Formula	Symmetry	Theory	Remark	Result
ScHfCoIr	F-43m	DFT (r2SCAN)	-	elastic constant (C11) 266 GPa; elastic constant (C12) 116 GPa; elastic constant (C44) 85.6 GPa
Li3PaPb2Se6	C2/m, monoclinic	r²SCAN+rVV10	-	volume 24.6 Å³/atom
MoTi3Zn2	P4/mmm, tetragonal	DFT (r2SCAN)	-	absorption of a small sphere in water (400 to 700 nm) 13 μm²/μm³; absorption of a small sphere in water (700 to 1350 nm) 5.1 μm²/μm³
Au3Ge2Sb2	P-1	DFT (r2SCAN)	-	states at Fermi level with spin-orbit coupling 0.39 per eV per atom
Mg9Pd2Y3	Immm, orthorhombic	DFT (r2SCAN)	-	computed band gap 0.00 eV
Sc3Ru4Ga	P4/mmm	DFT (r2SCAN)	-	permittivity at 633 nm (ε1) 1.6; permittivity at 633 nm (ε2) 9.1
AsAuSe	P2_1/c, monoclinic	hybrid DFT (HSE06)	-	computed least direct gap 1.22 eV; computed band gap with spin-orbit coupling 0.98 eV; computed least direct gap with spin-orbit coupling 1.23 eV
Fe3Ir	Immm, orthorhombic	DFT (r2SCAN)	-	net moment 2.38 μB/atom
C12H8Br2O4S2	C2/c, monoclinic	r²SCAN+rVV10	-	electrons per atom (filled shells, S 3p) 3.7; band centre from the valence band top (filled shells, S 3p) -4.58 eV; electrons per atom (filled shells, Br 4p) 4.9; band centre from the valence band top (filled shells, Br 4p) -4.17 eV
PbMgCo2F8	P2/m	r²SCAN+U	-	distance to the next valence band of its spin 0.20 eV
C3Hf2Zr2	C2/m, monoclinic	DFT (r2SCAN)	-	reflectance (450 nm) 39 %; reflectance (550 nm) 41 %; reflectance (633 nm) 42 %; reflectance (650 nm) 43 %
CLa6Te5	C2/m, monoclinic	r²SCAN+rVV10	-	shear modulus 30.4 GPa; Young's modulus 78.1 GPa; Poisson ratio 0.28; density 6.50 g/cm³; hydrostatic bulk modulus 60.4 GPa; universal anisotropy index 1.8
Pd3Si4Zr2	Cmce, orthorhombic	DFT (r2SCAN)	-	volume 15.5 Å³/atom
Mo2TaW	Fm-3m, cubic	DFT (r2SCAN)	-	volume 16.2 Å³/atom
AgPd9Zr2	P4/mmm, tetragonal	DFT (r2SCAN)	-	states at the Fermi level 0.36 per eV per atom
Nb2O6Ti	C2, monoclinic	r²SCAN+U	-	electrons per atom (filled shells, Ti 3d) 2.1; band centre from the Fermi level (filled shells, Ti 3d) -4.13 eV; electrons per atom (filled shells, Nb 4d) 2.6; band centre from the Fermi level (filled shells, Nb 4d) -6.23 eV; electrons per atom (filled shells, O 2p) 4.9; band centre from the Fermi level (filled shells, O 2p) -5.82 eV
Cu4FeS4	I-42m	DFT (r2SCAN)	metallic, and in good metals electrons carry most of the heat	bulk over shear modulus 2.45; longitudinal sound speed 5.21 km/s; transverse sound speed 2.68 km/s; mean sound speed 3.00 km/s; Debye temperature 350 K; minimum lattice thermal conductivity 0.90 W/(m K)
Cl4EuFr2	I4/mmm, tetragonal	r²SCAN+rVV10	-	magnetisation 0.30 T
Ir2NiTe4	Fd-3m, cubic	DFT (r2SCAN)	-	energy of formation -0.29 eV/atom
Br9Cd2MgRb3	P-3m1, trigonal	hybrid DFT (HSE06)	-	computed band gap 2.60 eV
GaNi2Y5	I4/mcm, tetragonal	DFT (r2SCAN)	-	resistivity times mean free path along worst axis 25.4 ×10⁻¹⁶ Ω m²; spin polarisation of current -10 %
Pd5Te	Cmmm	DFT (r2SCAN)	-	mean Bader basin volume (Pd) 15.5 Å³; mean Bader basin volume (Te) 18.3 Å³
LaMn2O7Sr2	I4mm, tetragonal	r²SCAN+U	-	mean Bader basin volume (Sr) 15.5 Å³; mean Bader basin volume (La) 18.2 Å³; mean Bader basin volume (Mn) 6.9 Å³; mean Bader basin volume (O) 12.5 Å³
K2Ru(SO4)2·6H2O	P2_1/c, monoclinic	DFT (r2SCAN)	-	energy of formation -1.29 eV/atom
BaFeO10Si4	P4/ncc, tetragonal	r²SCAN+U	-	electrons per atom (filled shells, O 2p) 5.2; band centre from the valence band top (filled shells, O 2p) -4.35 eV
Li5NiOF5	P4/mmm	hybrid DFT (HSE06)	-	computed band gap 4.61 eV
Ca5N2S2	C2/m, monoclinic	DFT (r2SCAN)	-	distance to the next valence band 0.09 eV
Cs3Pr2Se6Y	C2/m, monoclinic	r²SCAN+rVV10	-	volume 33.8 Å³/atom
CuGd3GeS7	P6_3, hexagonal	DFT (r2SCAN)	-	quadrupole coupling size (Cu) 46.5 MHz; highest NQR line (Cu) 23.2 MHz; field gradient Vzz (Ge) -2.16 ×10²¹ V/m²; field gradient's asymmetry (Ge) 0.00; quadrupole coupling size (Ge) 10.2 MHz; highest NQR line (Ge) 1.71 MHz
K2Al2H2O3	C2/m	DFT (r2SCAN)	-	distance to the next valence band 0.32 eV
K2CdPu3O12	P2/c	r²SCAN shifted to the HSE06 gap	-	refractive index at 589 nm (at 28° from a) 2.16; refractive index at 589 nm (along b) 2.28; refractive index at 589 nm (at 56° from c) 2.34
Li3SbSe3	R3c, rhombohedral	DFT (r2SCAN)	-	energy above hull 13 meV/atom; cohesive energy 3.13 eV/atom; density 3.91 g/cm³; formation energy with spin-orbit coupling -1.007 eV/atom